Within PBEsol, Co2MnNi [I-4m2, tetragonal] is found to have an orbital magnetic moment μL of the most magnetic species of 0.021 Bohr magnetons, a G_VRH of 132.8 GPa, an E_VRH of 336.9 GPa, a C11 of 337.1 GPa, a C12 of 190.1 GPa and a C13 of 188.5 GPa.
CoCu3 [I4/mmm, tetragonal] was studied in PBEsol, where its orbital magnetic moment μL of the most magnetic species equals 0.104 Bohr magnetons, its G_VRH equals 70.06 GPa, its E_VRH equals 186.0 GPa, its C11 equals 232.2 GPa, its C12 equals 149.7 GPa and its C13 equals 157.8 GPa.